{"compound": "langasite Ba3Fe3TaSi2O14", "system": "calculated at 300 K", "method": "r2SCAN+U", "lattice thermal conductivity [W/(m K)]": 2.0, "isotopically pure lattice thermal conductivity [W/(m K)]": 2.0, "lattice thermal conductivity in 100 nm grains [W/(m K)]": 1.6, "lattice thermal diffusivity [mm²/s]": 0.94, "isochoric heat capacity [MJ/(m³ K)]": 2.13, "heat capacity weighted anharmonic linewidth percent of frequency": 3.0}
{"compound": "alpha-CaCr2O4", "system": "calculated at 600 K", "method": "r2SCAN+U", "lattice thermal conductivity [W/(m K)]": 8.7, "isotopically pure lattice thermal conductivity [W/(m K)]": 8.8, "lattice thermal conductivity in 100 nm grains [W/(m K)]": 6.5, "lattice thermal diffusivity [mm²/s]": 2.7, "isochoric heat capacity [MJ/(m³ K)]": 3.26, "heat capacity weighted anharmonic linewidth percent of frequency": 1.7}
{"compound": "SrCaLaSbO6", "space_group": "#7", "system": "calculated at 300 K", "method": "r²SCAN", "lattice thermal conductivity (a) [W/(m K)]": 3.4, "lattice thermal conductivity (b) [W/(m K)]": 3.0, "lattice thermal conductivity (c) [W/(m K)]": 3.5}
{"compound": "MgSe2", "space_group": "#58", "system": "calculated at 300 K", "method": "r²SCAN", "lattice thermal conductivity (a) [W/(m K)]": 6.3, "lattice thermal conductivity (b) [W/(m K)]": 5.2, "lattice thermal conductivity (c) [W/(m K)]": 8.7}
{"compound": "Ca3RuO6", "space_group": "R-3", "system": "at 300 K", "method": "r²SCAN", "remark": "metallic, and in good metals electrons carry most of the heat; the lattice part leaves out scattering by electrons, so may be too high", "lattice thermal conductivity (a) [W/(m K)]": 6.8, "lattice thermal conductivity (b) [W/(m K)]": 6.8, "lattice thermal conductivity (c) [W/(m K)]": 5.6}
{"compound": "Cu2NiSiO5", "space_group": "C2/m", "system": "at 600 K", "method": "r2SCAN+U", "lattice thermal conductivity (a) [W/(m K)]": 2.7, "lattice thermal conductivity (b) [W/(m K)]": 2.2, "lattice thermal conductivity (c) [W/(m K)]": 3.6}
{"compound": "ordered Ba0.2Ca0.8Te", "space_group": "#12", "system": "calculated at 300 K", "method": "r2SCAN+rVV10", "lattice thermal conductivity (a) [W/(m K)]": 3.8, "lattice thermal conductivity (b) [W/(m K)]": 4.5, "lattice thermal conductivity (c) [W/(m K)]": 3.9}
{"compound": "Sr2CdAs2", "space_group": "#36", "system": "calculated at 300 K", "method": "r2SCAN+rVV10", "lattice thermal conductivity (a) [W/(m K)]": 2.6, "lattice thermal conductivity (b) [W/(m K)]": 1.5, "lattice thermal conductivity (c) [W/(m K)]": 1.9}
{"compound": "infinite-layer SrFeO2", "space_group": "#123", "system": "calculated at 600 K", "method": "r2SCAN+U", "lattice thermal conductivity (a) [W/(m K)]": 4.3, "lattice thermal conductivity (b) [W/(m K)]": 4.3, "lattice thermal conductivity (c) [W/(m K)]": 2.3}
{"compound": "BaCaAs2", "space_group": "P-6m2", "system": "at 600 K", "method": "r2SCAN+rVV10", "lattice thermal conductivity [W/(m K)]": 2.1, "isotopically pure lattice thermal conductivity [W/(m K)]": 2.1, "lattice thermal conductivity in 100 nm grains [W/(m K)]": 1.7, "lattice thermal diffusivity [mm²/s]": 1.6, "isochoric heat capacity [MJ/(m³ K)]": 1.32, "heat capacity weighted anharmonic linewidth percent of frequency": 4.6}
{"compound": "orthorhombic-II HfO2", "system": "calculated at 600 K", "method": "r²SCAN", "lattice thermal conductivity [W/(m K)]": 4.0, "isotopically pure lattice thermal conductivity [W/(m K)]": 4.0, "lattice thermal conductivity in 100 nm grains [W/(m K)]": 3.6, "lattice thermal diffusivity [mm²/s]": 1.0, "isochoric heat capacity [MJ/(m³ K)]": 3.85, "heat capacity weighted anharmonic linewidth percent of frequency": 4.7}
{"compound": "ordered K2NaSb0.5As0.5", "space_group": "#187", "system": "calculated at 300 K", "method": "r2SCAN+rVV10", "lattice thermal conductivity [W/(m K)]": 1.0, "isotopically pure lattice thermal conductivity [W/(m K)]": 1.0, "lattice thermal conductivity in 100 nm grains [W/(m K)]": 0.83, "lattice thermal diffusivity [mm²/s]": 0.85, "isochoric heat capacity [MJ/(m³ K)]": 1.18, "heat capacity weighted anharmonic linewidth percent of frequency": 4.2}
{"compound": "ZnV3O8", "space_group": "#45", "system": "calculated at 300 K", "method": "r2SCAN+U", "lattice thermal conductivity [W/(m K)]": 2.0, "isotopically pure lattice thermal conductivity [W/(m K)]": 2.1, "lattice thermal conductivity in 100 nm grains [W/(m K)]": 1.7, "lattice thermal diffusivity [mm²/s]": 0.84, "isochoric heat capacity [MJ/(m³ K)]": 2.45, "heat capacity weighted anharmonic linewidth percent of frequency": 2.7}
{"compound": "dolomite-type MnSn(BO3)2", "system": "calculated at 600 K", "method": "r2SCAN+U", "lattice thermal conductivity [W/(m K)]": 5.3, "isotopically pure lattice thermal conductivity [W/(m K)]": 5.5, "lattice thermal conductivity in 100 nm grains [W/(m K)]": 4.1, "lattice thermal diffusivity [mm²/s]": 1.5, "isochoric heat capacity [MJ/(m³ K)]": 3.46, "heat capacity weighted anharmonic linewidth percent of frequency": 2.5}
{"compound": "Rb2NaCrF6", "space_group": "#225", "system": "calculated at 300 K", "method": "r2SCAN+U", "lattice thermal conductivity [W/(m K)]": 2.6, "isotopically pure lattice thermal conductivity [W/(m K)]": 2.6, "lattice thermal conductivity in 100 nm grains [W/(m K)]": 2.0, "lattice thermal diffusivity [mm²/s]": 1.1, "isochoric heat capacity [MJ/(m³ K)]": 2.45, "heat capacity weighted anharmonic linewidth percent of frequency": 4.7}
{"compound": "willemite (Zn2SiO4)", "system": "calculated at 600 K", "method": "r²SCAN", "lattice thermal conductivity [W/(m K)]": 2.9, "isotopically pure lattice thermal conductivity [W/(m K)]": 3.0, "lattice thermal conductivity in 100 nm grains [W/(m K)]": 2.3, "lattice thermal diffusivity [mm²/s]": 0.99, "isochoric heat capacity [MJ/(m³ K)]": 2.98, "heat capacity weighted anharmonic linewidth percent of frequency": 3.5}
{"compound": "GdAlO3", "space_group": "#167", "system": "calculated at 300 K", "method": "r²SCAN", "lattice thermal conductivity [W/(m K)]": 6.4, "isotopically pure lattice thermal conductivity [W/(m K)]": 6.4, "lattice thermal conductivity in 100 nm grains [W/(m K)]": 4.9, "lattice thermal diffusivity [mm²/s]": 2.2, "isochoric heat capacity [MJ/(m³ K)]": 2.96, "heat capacity weighted anharmonic linewidth percent of frequency": 3.0}
{"compound": "PbGe(PO4)2", "space_group": "C2/c", "system": "at 600 K", "method": "r²SCAN", "lattice thermal conductivity (a) [W/(m K)]": 0.89, "lattice thermal conductivity (b) [W/(m K)]": 1.4, "lattice thermal conductivity (c) [W/(m K)]": 1.1}
{"compound": "Y2VO4(PO4)", "space_group": "#119", "system": "calculated at 600 K", "method": "r²SCAN", "lattice thermal conductivity [W/(m K)]": 4.5, "isotopically pure lattice thermal conductivity [W/(m K)]": 4.5, "lattice thermal conductivity in 100 nm grains [W/(m K)]": 3.7, "lattice thermal diffusivity [mm²/s]": 1.6, "isochoric heat capacity [MJ/(m³ K)]": 2.90, "heat capacity weighted anharmonic linewidth percent of frequency": 2.9}
{"compound": "1T-Gd2CCl2", "space_group": "P-3m1", "system": "at 300 K", "method": "r2SCAN+rVV10", "lattice thermal conductivity (a) [W/(m K)]": 8.3, "lattice thermal conductivity (b) [W/(m K)]": 8.3, "lattice thermal conductivity (c) [W/(m K)]": 1.4}
{"compound": "BiMgCo3O8", "space_group": "#166", "system": "calculated at 300 K", "method": "r2SCAN+U", "lattice thermal conductivity (a) [W/(m K)]": 26, "lattice thermal conductivity (b) [W/(m K)]": 26, "lattice thermal conductivity (c) [W/(m K)]": 18}
{"compound": "YPdAs", "space_group": "#62", "system": "calculated at 300 K", "method": "r²SCAN", "remark": "metallic, and in good metals electrons carry most of the heat; the lattice part leaves out scattering by electrons, so may be too high", "lattice thermal conductivity (a) [W/(m K)]": 1.7, "lattice thermal conductivity (b) [W/(m K)]": 2.5, "lattice thermal conductivity (c) [W/(m K)]": 1.9}
{"compound": "VAs2O7", "space_group": "#4", "system": "calculated at 300 K", "method": "r2SCAN+U", "lattice thermal conductivity [W/(m K)]": 2.9, "isotopically pure lattice thermal conductivity [W/(m K)]": 2.9, "lattice thermal conductivity in 100 nm grains [W/(m K)]": 2.3, "lattice thermal diffusivity [mm²/s]": 1.4, "isochoric heat capacity [MJ/(m³ K)]": 2.13, "heat capacity weighted anharmonic linewidth percent of frequency": 2.2}
{"compound": "AlOCl", "space_group": "Pca21", "system": "at 300 K", "method": "r2SCAN+rVV10", "lattice thermal conductivity (a) [W/(m K)]": 7.7, "lattice thermal conductivity (b) [W/(m K)]": 0.52, "lattice thermal conductivity (c) [W/(m K)]": 9.1}